hafnium dioxide (Pbcn, orthorhombic)
functional: PBEsol
effective mass of electrons: 0.95 m_0

ZrTi2GeO8 (P2, monoclinic), +3% uniaxial deformation along [010]
functional: PBE
effective mass of electrons: 1.08 m_0

Sc2SeTe2, two-dimensional (2D) nanosheet, +1.2% in-plane uniaxial strain perpendicular to the shortest lattice vector
functional: PBE
remark: doubtful
effective mass of electrons: 0.56 m_0

cadmium diiodide, two-dimensional (2D) nanosheet, biaxially strained in plane by +1%
functional: GLLB-SC
effective mass of electrons: 0.50 m_0

CsLaSn2O6 (I-42m, tetragonal)
functional: PBE
effective mass of electrons: 0.26 m_0

ordered Ba0.5Ca0.5ZrO3 (P4/mmm, tetragonal)
functional: SCAN
effective mass of electrons: 0.52 m_0

ordered InGa0.5Al0.5O3 (Cm, monoclinic)
functional: LDA
effective mass of electrons: 0.21 m_0

ordered In1.5Ga0.5S3 (R3, rhombohedral)
functional: SCAN
effective mass of electrons: 0.08 m_0

Al2AsSbO8 (P222, orthorhombic), with the lattice vectors of Al2AsPO8
functional: PBE+D3(BJ)
effective mass of electrons: 0.52 m_0

Ba2SrTi3O9 (Cmmm, orthorhombic), biaxial ε∥ = -3%, (001) plane
functional: PBEsol
effective mass of electrons: 0.55 m_0

ordered Ba0.5Ca0.5SnO3 (I-42m, tetragonal)
functional: r²SCAN
effective mass of electrons: 0.30 m_0

ScAlN2 (P3m1)
functional: PBEsol
effective mass of electrons: 1.04 m_0

ordered PbHf0.5Ti0.5O3 (P4mm, tetragonal)
functional: PBE
effective mass of electrons: 0.80 m_0

cubic aluminum trifluoride, +2% biaxial strain in (001), no Poisson relaxation
functional: WC
effective mass of electrons: 0.58 m_0

MgSnO2 (P21/m, monoclinic), -0.5% uniaxial deformation along [010]
functional: PBEsol
effective mass of electrons: 0.64 m_0

Mg2ZnO3 (P-3m1), +2% uniaxial strain along [0001]
functional: LDA
effective mass of electrons: 0.29 m_0

GaAl5As6 (Cm, monoclinic)
functional: r²SCAN
remark: doubtful
effective mass of electrons: 0.33 m_0

ordered MoSe0.5S1.5, two-dimensional (2D) nanosheet, εxx = +1.6%, other strain components zero, x ∥ shortest lattice vector
functional: PBE
effective mass of electrons: 0.46 m_0

ordered Hf0.5Zr0.5O2 (Pc, monoclinic), biaxial ε∥ = -0.8%, (001) plane
functional: r²SCAN
effective mass of electrons: 1.81 m_0

SrPbHfTiO6 (Pmmm, orthorhombic), +3% biaxial strain in (001), no Poisson relaxation
functional: LDA
effective mass of electrons: 0.71 m_0

ScInO3 (R3c)
functional: LDA
remark: doubtful
effective mass of electrons: 0.40 m_0

La2S2Te (I4/mmm, tetragonal), at 2 gigapascals
functional: PBE
remark: doubtful
effective mass of electrons: 0.43 m_0

ScGe2SbTe5 (P3m1, trigonal)
functional: rev-vdW-DF2
effective mass of electrons: 0.26 m_0

ordered Hf0.5Zr0.5S2 (P2/m, monoclinic), biaxial ε∥ = +2%, (100) plane
functional: r2SCAN+rVV10
remark: doubtful
effective mass of electrons: 0.69 m_0

ordered Al0.5In0.5GaS3 (R3, rhombohedral), +1.5% uniaxial deformation along [11-20]
functional: PBE+D3
effective mass of electrons: 0.10 m_0

ordered Mg0.4Zn0.6S0.8Se0.2 (R3m, rhombohedral)
functional: mBJ
effective mass of electrons: 0.28 m_0

Hf3S5Se (P3m1, trigonal)
functional: LDA
effective mass of electrons: 0.52 m_0

ordered InSe0.5S0.5 (Pmn21, orthorhombic), biaxial ε∥ = +1.6%, (001) plane
functional: PBE
remark: doubtful
effective mass of electrons: 0.50 m_0

ordered Zn0.5Cd0.5S0.5Se0.5 (Pm, monoclinic), -1% uniaxial deformation along [010]
functional: GLLB-SC
effective mass of electrons: 0.14 m_0

Li4Cl3Br (C2/m), -1.2% biaxial strain in the (010) plane
functional: PBEsol
effective mass of electrons: 0.45 m_0

rutile SnO2 (P42/mnm), +1.5% biaxial strain in the (110) plane, other dimensions held
functional: r²SCAN
effective mass of electrons: 0.19 m_0
observed: unstrained SnO2 (P42/mnm): electron mass 0.3 m_e (density-of-states)

indium pyrosilicate (C2/m, monoclinic), at 6 gigapascals
functional: rSCAN
effective mass of electrons: 0.39 m_0